monoclinic Mo$_{6}$AgC in #8 by r²SCAN -> average volume per atom 14.7 Å^3/atom
orthorhombic Mo$_{2}$O$_{5}$ (molybdenum(V) oxide) in #66 by r²SCAN+U -> magnetization M 0.00 μB/atom